DFT results

According to r2SCAN, Cd2OSe (I-42d) has a G of 15.5 GPa, a Young's modulus (Y) of 43.4 GPa, a negative ratio of transverse to axial strain of 0.40, a D_calc of 6.16 g/cm^3, a modulus of hydrostatic compression of 75.1 GPa and a universal anisotropy index (5G_V/GR + KV/KR − 6) of 2.0.
At the r2SCAN level, monoclinic SrY5S6 (No. 12) shows a G of 49.5 GPa, a Young's modulus (Y) of 126 GPa, a negative ratio of transverse to axial strain of 0.27, a D_calc of 4.58 g/cm^3, a modulus of hydrostatic compression of 90.7 GPa and a universal anisotropy index (5G_V/GR + KV/KR − 6) of 1.8.
At the r²SCAN+rVV10 level, triclinic C9H6O7Sr (No. 2) shows a G of 12.9 GPa, a Young's modulus (Y) of 33.3 GPa, a negative ratio of transverse to axial strain of 0.29, a D_calc of 2.23 g/cm^3, a modulus of hydrostatic compression of 20.3 GPa and a universal anisotropy index (5G_V/GR + KV/KR − 6) of 7.0.
According to r2SCAN, monoclinic Ag2ZnGa3 (No. 12) has a G of 15.8 GPa, a Young's modulus (Y) of 44.5 GPa, a negative ratio of transverse to axial strain of 0.41, a D_calc of 8.11 g/cm^3, a modulus of hydrostatic compression of 79.3 GPa and a universal anisotropy index (5G_V/GR + KV/KR − 6) of 7.1.
At the r2SCAN level, Li8CeO6 (R-3) shows a G of 52.2 GPa, a Young's modulus (Y) of 130 GPa, a negative ratio of transverse to axial strain of 0.24, a D_calc of 3.35 g/cm^3, a modulus of hydrostatic compression of 84.2 GPa and a universal anisotropy index (5G_V/GR + KV/KR − 6) of 0.62.
At the r²SCAN+U level, monoclinic CaMn3O6 (No. 14) shows a G of 72.4 GPa, a Young's modulus (Y) of 184 GPa, a negative ratio of transverse to axial strain of 0.27, a D_calc of 4.58 g/cm^3, a modulus of hydrostatic compression of 130 GPa and a universal anisotropy index (5G_V/GR + KV/KR − 6) of 0.46.
According to r2SCAN, Fe2NiPt4Cu (P4mm) has a G of 85.3 GPa, a Young's modulus (Y) of 227 GPa, a negative ratio of transverse to axial strain of 0.33, a D_calc of 15.5 g/cm^3, a modulus of hydrostatic compression of 220 GPa and a universal anisotropy index (5G_V/GR + KV/KR − 6) of 0.65.
According to r2SCAN, tetragonal Sr4InO5 (No. 79) has a G of 46.2 GPa, a Young's modulus (Y) of 118 GPa, a negative ratio of transverse to axial strain of 0.28, a D_calc of 5.39 g/cm^3, a modulus of hydrostatic compression of 90.1 GPa and a universal anisotropy index (5G_V/GR + KV/KR − 6) of 0.03.